Calculated properties

DFT-PBEsol run on Fr2AuCl5 in P4/mmm finished: heat of formation = -1.2 eV atom⁻¹
DFT-PBEsol run on orthorhombic C4HfNbTa2 in Pmmm finished: heat of formation = -0.8 eV atom⁻¹
DFT (LDA) run on orthorhombic Cs2Se3Zr in Cmcm (remark: doubtful: it includes the strain energy of another functional's geometry) finished: heat of formation = -1.4 eV atom⁻¹
vdW-DF2 run on rhombohedral Nb2NiV3 in R-3m finished: heat of formation = -0.1 eV atom⁻¹
optB88-vdW run on monoclinic Al3CN2Zr6 in C2/m (remark: doubtful: it includes the strain energy of another functional's geometry) finished: heat of formation = -1.0 eV atom⁻¹
DFT-PBEsol run on tetragonal Mg3PtZn2 in P4/mmm finished: heat of formation = -0.3 eV atom⁻¹
DFT-HSE06 run on monoclinic Al3Cu in C2/c finished: heat of formation = 0.0 eV atom⁻¹
MS2 run on hexagonal CrN2 in P-6m2 finished: heat of formation = -0.3 eV atom⁻¹
rSCAN run on CaAl2S4 in I422 (remark: doubtful: it includes the strain energy of another functional's geometry) finished: heat of formation = -1.6 eV atom⁻¹
DFT-HSE06 run on MgPt2In in I4/mmm finished: heat of formation = -0.8 eV atom⁻¹
DFT-PBEsol run on MgSnP2O8 in C2/m finished: heat of formation = -2.3 eV atom⁻¹
AM05 run on orthorhombic Ga3InPSb3 in Pmm2 finished: heat of formation = -0.1 eV atom⁻¹
DFT-r2SCAN run on GaAlPBi in Pmm2 finished: heat of formation = -0.2 eV atom⁻¹
DFT-PBEsol run on BaSe3 in P-421m finished: heat of formation = -1.1 eV atom⁻¹
optB88-vdW run on orthorhombic GeSi in Imm2 (remark: doubtful: it includes the strain energy of another functional's geometry) finished: heat of formation = 0.0 eV atom⁻¹
DFT-PBEsol run on tetragonal AsCa2Cs2P in P4mm finished: heat of formation = -0.8 eV atom⁻¹